Calculated properties

Task: estimate the transition-state theory on HSE06-D3(BJ)//r2SCAN+rVV10 result for H2 adsorbed on SiOCH modeled as methylated amorphous SiO2 with 2.8 Si-CH3 and 1.4 OH groups per nm², following O-H* + MoCl5 → O-MoCl4* + HCl (surface cell area 1.45 nm², p = 10 Pa) (remark: not checked against measurements; one patch of a glass that a learned potential made; the reference surface relaxed to a lower form; the slab may have a lower form).
Answer: log10 of the equilibrium fractional coverage by the intact molecule at 250 °C, ignoring reactions -7.0

Task: estimate the transition-state theory on r2SCAN+rVV10 result for Hf(NO3)4 adsorbed on a full inhibitor layer of acetic acid (bound by AcOH → C2H3O2* + ½ H2; 7.4 per nm²), less one molecule per cell, on clean W(110) surface (surface cell area 1.48 nm², p = 10 Pa) (remark: not checked against measurements; the adsorbed precursor is ionized, so this holds only at about one per cell; with estimated vibrations).
Answer: log10 of the equilibrium fractional coverage by the intact molecule at 250 °C, ignoring reactions -4.4

Task: estimate the transition-state theory on ωB97M-V//r2SCAN+rVV10 result for H2 adsorbed on a full inhibitor layer of trichloro(propyl)silane (bound by Si(nPr)Cl3 + H* → SiC3H7Cl2* + HCl; 2.7 per nm²) on a-Al2O3 with a surface OH coverage of 7.2 per nm² (surface cell area 1.11 nm², p = 10 Pa) (remark: r2SCAN+rVV10 missed its lab check on layers' densities and losses; one patch of a glass that a learned potential made; the slab has a lower form).
Answer: log10 of the equilibrium fractional coverage by the intact molecule at 250 °C, ignoring reactions -7.0

Q: What does transition-state theory on optB88-vdW//r2SCAN+rVV10 give for RuO4 adsorbed on a full inhibitor layer of butylphosphonic acid (bound by BuPO3H2 → PC4H10O3* + ½ H2; 5.6 per nm²), less one molecule per cell, on clean TiN(100) (surface cell area 1.78 nm², p = 10 Pa) (remark: not checked against measurements; its electronic state is in doubt; the adsorbed precursor is ionized, so this holds only at about one per cell; with estimated vibrations)?
A: The log10 of the equilibrium fractional coverage by the intact molecule at 250 °C, ignoring reactions is -0.1.

Task: estimate the transition-state theory on optB88-vdW//r2SCAN+rVV10 result for tricarbonyl(trimethylenemethane)ruthenium adsorbed on a full inhibitor layer of acetic acid (bound by AcOH → C2H3O2* + ½ H2; 7.6 per nm²), less one molecule per cell, on bare Ru(0001) (1.57 nm² cell, gas at 10 Pa) (remark: not checked against measurements; the inhibitors move aside, over an unknown barrier; with estimated vibrations).
Answer: log10 of the equilibrium fractional coverage by the intact molecule at 250 °C, ignoring reactions -8.8

Task: estimate the transition-state theory on HSE06-D3(BJ)//r2SCAN+rVV10 result for WF6 adsorbed on a-Si3N4 slab terminated by NH2 (4.3 nm⁻²) and NH (4.3 nm⁻²) (surface cell area 1.16 nm², p = 10 Pa) (remark: not checked against measurements; one patch of a glass that a learned potential made; the adsorbed molecule has a nearly broken bond; the slab has a lower form).
Answer: log10 of the equilibrium fractional coverage by the intact molecule at 250 °C, ignoring reactions -3.9

Task: estimate the transition-state theory on rev-vdW-DF2//r2SCAN+rVV10 result for (cyclopentadienyl)trimethoxohafnium adsorbed on clean Cu(111) surface (surface cell area 0.88 nm², p = 10 Pa) (remark: this method missed its lab check on desorption).
Answer: log10 of the equilibrium fractional coverage by the intact molecule at 250 °C, ignoring reactions -8.9

Q: What does transition-state theory on ωB97M-V//r2SCAN+rVV10 give for (cyclopentadienyl)tris(dimethylamido)hafnium adsorbed on a full inhibitor layer of 3-hexyne (bound by hexyne + H* → C6H11*; 2.5 per nm²) on amorphous HfO2 with 6.7 OH per nm² (1.19 nm² cell, gas at 10 Pa) (remark: not checked against measurements; one patch of a glass that a learned potential made; with estimated vibrations)?
A: The log10 of the equilibrium fractional coverage by the intact molecule at 250 °C, ignoring reactions is -7.6.

Q: What does transition-state theory on optB88-vdW//r2SCAN+rVV10 give for tricarbonyl(cycloheptatriene)molybdenum adsorbed on a full inhibitor layer of butanal (bound by butanal → C4H7O* + ½ H2; 5.9 per nm²) on clean Mo(110) surface (surface cell area 1.54 nm², p = 10 Pa) (remark: not checked against measurements; with estimated vibrations)?
A: The log10 of the equilibrium fractional coverage by the intact molecule at 250 °C, ignoring reactions is -8.0.